Computed values

Calculations on a surface Zn atom (bonded to 4 O; 1.3 Å below the adsorbate-free surface's top heavy atom; one of 2 alike) beside intact adsorbed CO2 on hydroxylated (0001) slab of wurtzite ZnO (bridging OH: 5.6 nm⁻²) (at a coverage of 0.92/nm²) with r2SCAN ΔSCF on r2SCAN+rVV10 geometries (remark: the slab has an unscreened polarization field; a bond of the surface opens) yield a final-state relaxation term in BE(Zn 2p3/2) − BE(substrate Zn 2p3/2) of 0.20 eV.